At the RPBE//r²SCAN+rVV10 level, the etch step (*O)Si(CH3)3 + SF4(g) → (*O)SiF(CH3)2 + CH3(SF3)(g) (SF4 replacing CH3) on α-cristobalite SiO2(101) with 2.4 -OSi(CH3)3 nm⁻² and 2.4 OH nm⁻² (periodic surface cell, 1.63 nm² in area) (remark: r2SCAN+rVV10 missed its lab check on barriers; a lower path may exist) shows an activation barrier (from the adsorbed state) of 2.11 eV, a transition-state energy (relative to the separated reactants) of 2.62 eV, a reverse barrier (from the adsorbed products) of 4.25 eV and an overall barrier (largest rise from any state to a later one, desorption included) of 2.62 eV. According to ωB97M-V//r²SCAN+rVV10, the reaction O-H* + O-SiH2Cl* → (O)2SiH2* + HCl (later ligand exchange; following O-H* + SiH2Cl2 → O-SiH2Cl* + HCl; the grafted Si is bonded to one O of the surface) on Si(100)-(2×1), with one OH and one H on each dimer, and every OH on the same side of the row (1.18 nm² cell) (remark: r2SCAN+rVV10 missed its lab check on barriers) has an activation barrier of 1.10 eV and a reverse barrier (from the adsorbed products) of 0.84 eV. According to HSE06-D3(BJ)//r²SCAN+rVV10, the reaction N (adatom) + Si (top layer) → N (top layer) + Si (adatom) (an adatom's exchange into the top layer) on clean Si(001)-2×1, strained by +3.0% in its plane (2.51 nm² cell) (remark: not checked against measurements; a bare dimer is flat rather than buckled in some state; its electronic state is in doubt; on this stretched face a flat dimer may be lower) has an activation barrier of 1.27 eV and a reverse barrier (from an intermediate) of 0.96 eV. At the r²SCAN+rVV10 level, the reaction O-H* + SiH4 → O-SiH3* + H2 on amorphous Al2O3 with 7.2 OH/nm² (1.11 nm² of surface per supercell) (remark: this method missed its lab check on barriers; a higher saddle may lie on the way; an unconfirmed saddle; includes a surface proton's move; one patch of a glass that a learned potential made; other bonds change too; the slab has a lower form) shows an activation barrier (from the adsorbed state) of 0.80 eV. At the RPBE//r²SCAN+rVV10 level, the reaction Cl* + H* → HCl(g) (recombinative desorption) at the two atoms of one dimer (Si-Cl and Si-H) on Si(001) 2×1 surface, H-terminated away from the reaction site, with one Ge atom in the nearest top-layer site of the same kind not bonded to the reaction site (slab model with a 2.36 nm² lateral cell) (remark: r2SCAN+rVV10 missed its lab check on barriers; a lower path may exist; no saddle was found) shows an activation barrier of 2.50 eV. According to rev-vdW-DF2//r²SCAN+rVV10, the etch step (*N)SiF3 + CHF3(g) → *N(CHF2) + SiF4(g) (CHF3 breaking the last Si-N back bond; once the site has reacted with 2 HF) on β-Si3N4(0001) with 6.0 F and 6.0 NH per nm² (1.50 nm² cell) (remark: r2SCAN+rVV10 missed its lab check on barriers; a lower path may exist) has an activation barrier (from the adsorbed state) of 3.12 eV, a transition-state energy (relative to the separated reactants) of 2.83 eV, a reverse barrier (from the adsorbed products) of 3.52 eV and an overall barrier (largest rise from any state to a later one, desorption included) of 3.12 eV.